Simulation summary

1. an O vacancy with added F near the interface of monoclinic HfO2(001) on amorphous SiO2, 0.5 Å into the monoclinic HfO2 from interface 2: HSE06 hybrid DFT (remark: one site in one model) net spin magnetic moment in charge state -3 0.00 μ_B, F–Hf bond length, the shortest bond of the F atom, in charge state -3 2.087 Å, q_IAO(F), charge state -3 -0.48 e
2. Ga_Al near the a-Al2O3/a-InGaZn4O7 interface, site in the amorphous InGaZn4O7 film, 0.0 Å off interface 2, CN = 4 (O): HSE06 hybrid DFT (remark: one site in one model) net spin magnetic moment in charge state 0 0.00 μ_B, Ga–O bond length, the shortest bond of the Ga atom, in charge state 0 1.776 Å, q_IAO(Ga), charge state 0 1.09 e
3. V_As defect in the interface region of HfO2 on GaAs(110), 5.0 Å into the GaAs from interface 1, the upper (110) face of GaAs against HfO2, site bonded to 4 Ga: HSE06 hybrid DFT (remark: one site in one model; the defect moves or rebonds away from this site) net spin magnetic moment in charge state -2 1 μ_B, shortest Ga···Ga separation across the vacancy, charge state -2 2.46 Å, largest local magnetic moment by Hirshfeld analysis, on Ga, charge state -2 0.17 μ_B
4. Ga_Si near the a-SiO2/a-InGaZnO4 interface, site in the amorphous SiO2 film, 1.0 Å off interface 2, CN = 4 (O): HSE06 hybrid DFT (remark: one site in one model) net spin magnetic moment in charge state 0 1 μ_B, Ga–O bond length, the shortest bond of the Ga atom, in charge state 0 1.809 Å, q_IAO(Ga), charge state 0 1.22 e, largest local magnetic moment by Hirshfeld analysis, on O, charge state 0 0.71 μ_B
5. missing As atom with added H near the Al2O3-on-As-terminated-In0.5Ga0.5As(001) interface, at a depth of 1.1 Å in In0.5Ga0.5As, measured from interface 1 between its upper As-terminated (001) face and Al2O3: HSE06 hybrid DFT (remark: one site in one model; its depth differs with its charge) net spin magnetic moment in charge state 0 0.00 μ_B, H–Al bond length, the shortest bond of the H atom, in charge state 0 1.574 Å, q_IAO(H), charge state 0 -0.23 e
6. interstitial H near the Si2N2O/Si(001) interface, 1.3 Å into the Si from interface 2, bonded to 2 Si at charge +1, bonded to 1 Si at charge -1: HSE06 hybrid DFT (remark: one site in one model) net spin magnetic moment in charge state -1 0.00 μ_B, H–Si bond length, the shortest bond of the H atom, in charge state -1 1.581 Å, q_IAO(H), charge state -1 -0.23 e
7. single B atom on free-standing 1L h-BN with a one-ring hexavacancy, at its landing spot on the sheet: RPBE-D3(0) on r2SCAN+rVV10 geometries total spin moment Ms 1 μ_B
8. interfacial Al dangling bond backed by three N, with O added, in Si3N4 on the polar faces of Al0.25Ga0.75N, 0.7 Å into Al0.25Ga0.75N from its metal-face (0001) plane, which forms interface 1 with Si3N4: HSE06 hybrid DFT (remark: one site in one model; the passivant also bonds to other atoms; the defect moves or rebonds away from this site) net spin magnetic moment in charge state -1 0.00 μ_B, O–Si bond length, the shortest bond of the O atom, in charge state -1 1.606 Å, q_IAO(O), charge state -1 -0.94 e
9. interstitial O near the interface of amorphous HfO2 on amorphous In2O3, 2.3 Å into the amorphous In2O3 from interface 2, bonded to 1 In + 1 O at charge +2, bonded to 3 In at charge -2: HSE06 hybrid DFT (remark: one site in one model) net spin magnetic moment in charge state 0 0.00 μ_B, shortest bond distance from the O atom, to a neighboring O, charge state 0 1.462 Å, q_IAO(O), charge state 0 -0.45 e
10. an O vacancy near the interface of amorphous ZrO2 on amorphous Al2O3, 0.1 Å into the amorphous Al2O3 from interface 1, at a site bonded to 2 Al + 1 Zr: HSE06 hybrid DFT (remark: one site in one model) net spin magnetic moment in charge state -2 0.00 μ_B, shortest Al···Al separation across the vacancy, charge state -2 2.56 Å
11. gallium vacancy in the vicinity of the interface between a pseudomorphic Al0.25Ga0.75N layer and GaN(0001), GaN side of interface 1, the Ga-face (0001) of GaN facing Al0.25Ga0.75N, 3.6 Å in, 4 N neighbours: HSE06 hybrid DFT (remark: one site in one model; the defect moves or rebonds away from this site) net spin magnetic moment in charge state +4 1 μ_B, shortest N···N separation across the vacancy, charge state +4 1.43 Å, largest local magnetic moment by Hirshfeld analysis, on N, charge state +4 0.41 μ_B
12. Si on Ga's site with added H near the interface of Al2O3 on GaN(0001), 0.9 Å deep in GaN, interface 1, Ga-face (0001) GaN/Al2O3: HSE06 hybrid DFT (remark: one site in one model) net spin magnetic moment in charge state 0 0.00 μ_B
13. C vacancy (V_C) near the SiO2/4H-SiC(11-20) interface, 4-fold Si-coordinated site in 4H-SiC, 2.3 Å away from interface 1: HSE06 hybrid DFT (remark: one site in one model; involves a charge that breaks a bond of the interface's own) net spin magnetic moment in charge state -2 0.00 μ_B, shortest Si···Si separation across the vacancy, charge state -2 2.51 Å
14. Zn_Hf near the a-HfO2/a-InGaZnO4 interface, site in the amorphous HfO2 film, 1.3 Å off interface 2, CN = 6 (O): HSE06 hybrid DFT (remark: one site in one model) net spin magnetic moment in charge state +1 1 μ_B, Zn–O bond length, the shortest bond of the Zn atom, in charge state +1 1.975 Å, q_IAO(Zn), charge state +1 1.51 e, largest local magnetic moment by Hirshfeld analysis, on O, charge state +1 0.56 μ_B
15. an O vacancy with added F near the interface of amorphous HfO2 on amorphous Al2O3, 0.9 Å into the amorphous Al2O3 from interface 1: HSE06 hybrid DFT (remark: one site in one model) net spin magnetic moment in charge state +1 0.00 μ_B, F–Al bond length, the shortest bond of the F atom, in charge state +1 1.780 Å, q_IAO(F), charge state +1 -0.51 e
16. In on P's site near the interface of Al2O3 on In-terminated InP(001), 1.1 Å into the InP from interface 2, the lower cation-terminated (001) face of InP against Al2O3, at a site bonded to 4 In: HSE06 hybrid DFT (remark: one site in one model) net spin magnetic moment in charge state -2 0.00 μ_B, shortest bond distance from the In atom, to a neighboring In, charge state -2 2.670 Å, q_IAO(In), charge state -2 -0.41 e
17. SiO2/Si0.75Ge0.25(110) strained to Si, Si dangling bond (backed by three Si, a centre of the Pb family) with P in place of the Si near the interface, depth in Si0.75Ge0.25 = 1.0 Å, relative to interface 1: HSE06 hybrid DFT (remark: one site in one model) net spin magnetic moment in charge state 0 0.00 μ_B, P–Si bond length, the shortest bond of the P atom, in charge state 0 2.286 Å, q_IAO(P), charge state 0 -0.30 e
18. Fe on Pt's site in free-standing monolayer 1T-PtS2: HSE06 hybrid DFT (remark: such sites, shapes and spins missed their lab check) total spin magnetization for charge state +1 3 μ_B, nearest-neighbor distance of the Fe atom (to S) in the +1 charge state 2.35 Å, Bader charge of the Fe atom in charge state +1 1.26 e, total spin magnetization for charge state 0 2 μ_B, nearest-neighbor distance of the Fe atom (to S) in the 0 charge state 2.34 Å, Bader charge of the Fe atom in charge state 0 1.13 e
19. MoS2 (2H, freestanding monolayer, 2% biaxial compression) with W in place of one Mo atom: HSE06 hybrid DFT (remark: such sites, shapes and spins missed their lab check) total spin magnetization for charge state 0 0.0 μ_B, nearest-neighbor distance of the W atom (to S) in the 0 charge state 2.38 Å, Bader charge of the W atom in charge state 0 1.48 e
20. Ga dangling bond (backed by three N) with the Ga replaced by Ge, near the interface of SiO2 on the polar faces of Al0.25Ga0.75N, 0.6 Å into Al0.25Ga0.75N from its metal-face (0001) plane, which forms interface 1 with SiO2: HSE06 hybrid DFT (remark: one site in one model) net spin magnetic moment in charge state +2 0.00 μ_B, Ge–N bond length, the shortest bond of the Ge atom, in charge state +2 1.805 Å, q_IAO(Ge), charge state +2 1.34 e
21. interstitial H in the near-interface region of the SiO2/GaN(1-100) system, 1.3 Å deep on the GaN side of interface 2, q = +1 bonds to 1 N, q = -1 bonds to 3 Ga: HSE06 hybrid DFT (remark: one site in one model; the H stays a proton, with its electrons on the stack's own atoms) net spin magnetic moment in charge state 0 1 μ_B, H–N bond length, the shortest bond of the H atom, in charge state 0 1.012 Å, q_IAO(H), charge state 0 0.30 e, largest local magnetic moment by Hirshfeld analysis, on Ga, charge state 0 0.48 μ_B
22. one He atom on free-standing graphene with a four-atom hole (one C and its three neighbours), at the vdW adsorption minimum: RPBE-D3(0) on r2SCAN+rVV10 geometries total spin moment Ms 0.00 μ_B
23. interstitial hydrogen near the interfaces of a HfO2/SiO2 bilayer dielectric on Si(110), 0.6 Å deep in the Si from interface 1, upper Si(110) surface facing SiO2, bonds to 1 Si at charge +1 vs. 1 Si at charge -1: HSE06 hybrid DFT (remark: one site in one model; its depth differs with its charge) net spin magnetic moment in charge state -1 0.00 μ_B, H–Si bond length, the shortest bond of the H atom, in charge state -1 1.748 Å, q_IAO(H), charge state -1 -0.23 e
24. Si dangling bond (backed by two O and one Si) with Sb in place of the Si near the interface of SiO2 on Si(001) (model 2), 0.9 Å into the a-SiO2 from interface 1: HSE06 hybrid DFT (remark: one site in one model) net spin magnetic moment in charge state 0 0.00 μ_B, Sb–O bond length, the shortest bond of the Sb atom, in charge state 0 1.966 Å, q_IAO(Sb), charge state 0 1.13 e